Calculated properties

TASK predicts that an atomically thin sheet of Bi$_2$SSeI$_2$ (space group Pm, No. 6) (2-layer-thick film) (remark: doubtful) has an electron affinity of 3.86 eV. PBE0@PBE predicts that the (010) face of Cl3K2Rb (space group No. 71) (d_slab = 12.7 Å) has an electron affinity of 0.67 eV. DFT (r2SCAN) gives a (010) slab of GaAl$_2$As$_2$Sb (space group Imm2, No. 44) (6.2 Å thick film) an electron affinity of 4.67 eV. hybrid DFT (HSE06) predicts that a (010) slab of Sn$_5$S$_6$ (space group C2/m, No. 12) (11.2 Å thick film) has an electron affinity of 4.15 eV. DFT (r2SCAN) predicts that a (110) slab of germanium(II) telluride (space group P4/m, No. 83) (13.8 Å thick film) has an electron affinity of 4.46 eV. Measurements on GeTe (R3m) find an electron affinity of 4.2 eV (2e+20 carriers per cm³, from Al-Al2O3-GeTe junction, tunnelling). DFT (r2SCAN) predicts that a (100) slab of AlHfNbO$_6$ (space group P4$_2$nm, No. 102) (9.3 Å thick film) has an electron affinity of 4.89 eV. DFT (r2SCAN) predicts that a (010)-oriented slab of La$_2$OS$_2$ (~8 Å thick, indexed on the ordered crystal's axes) has an electron affinity of 2.47 eV. hybrid DFT (HSE06) predicts that a (110) slab of CaGaI$_3$ (space group C2/m, No. 12) (6.5 Å thick film) has an electron affinity of 2.58 eV. r²SCAN+D3(BJ) predicts that an atomically thin sheet of SnHgSe$_2$ (space group R3m, No. 160) (2-layer-thick film) (remark: doubtful) has an electron affinity of 4.25 eV. r²SCAN+D3(BJ)-ATM gives a (010) slab of LaTaN$_2$O (space group P2$_1$/m, No. 11) (3.9 Å thick film) an electron affinity of 1.39 eV. HISS+SOC predicts that the (101) surface of BaMgPF (space group P4/nmm) (7.8 Å film) has an electron affinity of 2.62 eV. HISS predicts that a (010) slab of CuCdAlTe$_3$ (space group Cm, No. 8) (4.3 Å thick film) has an electron affinity of 2.99 eV. DFT (LDA) predicts that a (010) slab of disodium peroxide (space group Immm, No. 71) (9.7 Å thick film) has an electron affinity of 2.50 eV. DFT-PBEsol predicts that a (110) slab of In$_6$P$_2$As$_3$Sb (space group P2/m, No. 10) (3.4 Å thick film) has an electron affinity of 4.51 eV. optB88-vdW gives a (010) slab of Ag$_2$CdSiS$_3$Te (space group Cm, No. 8) (3.9 Å thick film) an electron affinity of 3.68 eV. HLE17 predicts that a (11$\bar{2}$0) slab of Zr$_2$N$_2$S (space group P$\bar{3}$m1, No. 164) (3.6 Å thick film) has an electron affinity of 4.46 eV. DFT (r2SCAN) gives a (001) slab of UPb$_2$TeO$_8$ (space group P2$_1$/c, No. 14) (7.9 Å thick film) an electron affinity of 4.12 eV. hybrid DFT (HSE06) gives a (11$\bar{2}$0) slab of RbAmO$_2$F$_2$ (space group R$\bar{3}$m, No. 166) (8.5 Å thick film) (remark: doubtful) an electron affinity of 2.67 eV. r²SCAN+D4 gives a (100) slab of InAl$_4$P$_4$As (space group Imm2, No. 44) (7.9 Å thick film) an electron affinity of 4.16 eV. vdW-DF3-opt2 gives substitutional aluminum on the boron site in a sheet of boron monoselenide (1 out of 32) an electron affinity of 3.30 eV. DFT-PBEsol predicts that a (100) slab of In$_2$Al$_3$Sb$_5$ (space group I$\bar{4}$m2, No. 119) (4.5 Å thick film) has an electron affinity of 3.94 eV. HISS predicts that a (110) film of CdZnS2 (about 10 Å thick ({21-30} on the underlying hexagonal axes), with Se for the outermost S) has an electron affinity of 3.70 eV. DFT (LDA) gives a (010) slab of Cd$_2$ZnS$_2$Te (space group Cm, No. 8) (8.3 Å thick film) an electron affinity of 4.33 eV. SCAN+rVV10 gives a (11$\bar{2}$0) slab of Cd$_2$Hg$_3$S$_2$Te$_3$ (space group R3m, No. 160) (8.8 Å thick film) an electron affinity of 4.35 eV. DFT (r2SCAN) gives a (010) slab of MgY$_2$HfO$_6$ (space group P2$_1$/c, No. 14) (5.7 Å thick film) an electron affinity of 2.11 eV. PBEsol+D3(BJ) gives the (11-20) surface of CsPbTlBr6 (space group P312) (7.5 Å film) an electron affinity of 4.73 eV. rev-vdW-DF2 predicts that a (100)-oriented slab of Li$_5$CuO$_4$ (thickness: approx. 10 Å, indexing: ordered cell, substitution: K for outermost Li) has an electron affinity of 1.69 eV. DFT-PBEsol predicts that the (010) surface of KZrSe2F (space group P21/m) (7.7 Å film) has an electron affinity of 3.41 eV. HSE12s predicts that a (100) slab of Y$_2$Sc$_2$AlN$_5$ (space group C2/m, No. 12) (14.1 Å thick film) has an electron affinity of 2.70 eV. hybrid DFT (HSE06) predicts that the (110) surface of Pb2CdSeTe2 (space group C2/m) (8.3 Å film) has an electron affinity of 3.32 eV. N12 predicts that a neutral S vacancy (site 2 of 5) in a sheet of Sn4GeS5Se5 (30-atom cell) (remark: doubtful) has an electron affinity of 5.04 eV. DFT (r2SCAN) gives the (001) surface of BaSnO3 (space group C2/c) (11.0 Å film) an electron affinity of 2.38 eV. Experimentally, BaSnO3 (Pm-3m) has an electron affinity of 3.91 eV.